Within r2SCAN+U, La4CuZnRh2O12 in P-1 is found to have a quadrupole coupling size (Zn) of 7.93 MHz and a highest NQR line (Zn) of 2.12 MHz.
Within r2SCAN, Ta6MnAl6 in R-3m is found to have a quadrupole coupling size (Al) of 3.78 MHz and a highest NQR line (Al) of 1.05 MHz.
Within r2SCAN+U, beta-Mn2V2O7 is found to have a quadrupole coupling size (V) of 8.52 MHz and a highest NQR line (V) of 1.82 MHz.
BaMg2Ge2 in I4/mmm was studied in r2SCAN, where its quadrupole coupling size (Mg) equals 0.924 MHz, its highest NQR line (Mg) equals 0.277 MHz, its field gradient Vzz (Ge) equals 12.6 ×10²¹ V/m², its field gradient's asymmetry (Ge) equals 0.00, its quadrupole coupling size (Ge) equals 59.7 MHz and its highest NQR line (Ge) equals 9.94 MHz.
ZnH2Se2O8 in P2_1/c was studied in r2SCAN, where its quadrupole coupling size (H) equals 0.194 MHz, its highest NQR line (H) equals 0.155 MHz, its field gradient Vzz (Se) equals 7.29 ×10²¹ V/m² and its field gradient's asymmetry (Se) equals 0.33.
Sr2CuGe in P2_1/m was studied in r2SCAN, where its quadrupole coupling size (Ge) equals 22.9 MHz and its highest NQR line (Ge) equals 3.82 MHz.
Within r2SCAN, LaCrO4Cl in C2/m is found to have a quadrupole coupling size (Cr) of 12.0 MHz, a highest NQR line (Cr) of 6.11 MHz, a field gradient Vzz (Cl) of 2.98 ×10²¹ V/m², a field gradient's asymmetry (Cl) of 0.11, a quadrupole coupling size (Cl) of 5.89 MHz and a highest NQR line (Cl) of 2.95 MHz.
Hf2AuAl3 in R-3m was studied in r2SCAN, where its quadrupole coupling size (Al) equals 3.18 MHz and its highest NQR line (Al) equals 0.954 MHz.
Zr2Cu2GeSiP2 in P-4m2 was studied in r2SCAN, where its quadrupole coupling size (Ge) equals 60.0 MHz, its highest NQR line (Ge) equals 9.99 MHz, its field gradient Vzz (Si) equals -5.68 ×10²¹ V/m², its field gradient's asymmetry (Si) equals 0.00, its field gradient Vzz (P) equals 3.50 ×10²¹ V/m² and its field gradient's asymmetry (P) equals 0.00.
Ba2Co(SeO3)2Cl2 in Pnnm was studied in r2SCAN+U, where its quadrupole coupling size (Co) equals 83.2 MHz, its highest NQR line (Co) equals 16.1 MHz, its field gradient Vzz (Se) equals -35.1 ×10²¹ V/m², its field gradient's asymmetry (Se) equals 0.13, its field gradient Vzz (Cl) equals 6.01 ×10²¹ V/m² and its field gradient's asymmetry (Cl) equals 0.66.
Within r2SCAN, Ca2Pd3Au in R-3m is found to have a quadrupole coupling size (Pd) of 180 MHz and a highest NQR line (Pd) of 54.0 MHz.
ScFe4B2 in Cmmm was studied in r2SCAN, where its quadrupole coupling size (B) equals 0.574 MHz and its highest NQR line (B) equals 0.289 MHz.
Within r2SCAN+rVV10, K5AuO2I2 in Pbam is found to have a quadrupole coupling size (I) of 42.9 MHz and a highest NQR line (I) of 12.8 MHz.
NaCuO2 in C2/m was studied in r2SCAN, where its quadrupole coupling size (Cu) equals 73.6 MHz, its highest NQR line (Cu) equals 37.1 MHz, its field gradient Vzz (O) equals -11.5 ×10²¹ V/m², its field gradient's asymmetry (O) equals 0.14, its quadrupole coupling size (O) equals 7.14 MHz and its highest NQR line (O) equals 2.13 MHz.
Within r2SCAN, CaZrPt2Ga2 in P-3m1 is found to have a quadrupole coupling size (Zr) of 10.1 MHz, a highest NQR line (Zr) of 3.02 MHz, a field gradient Vzz (Ga) of 15.1 ×10²¹ V/m², a field gradient's asymmetry (Ga) of 0.00, a quadrupole coupling size (Ga) of 62.4 MHz and a highest NQR line (Ga) of 31.2 MHz.
Within r2SCAN, Hf3NiAu2Al3 in P-62m is found to have a quadrupole coupling size (Ni) of 7.91 MHz, a highest NQR line (Ni) of 3.95 MHz, a field gradient Vzz (Al) of 0.89 ×10²¹ V/m², a field gradient's asymmetry (Al) of 0.28, a quadrupole coupling size (Al) of 3.16 MHz and a highest NQR line (Al) of 0.934 MHz.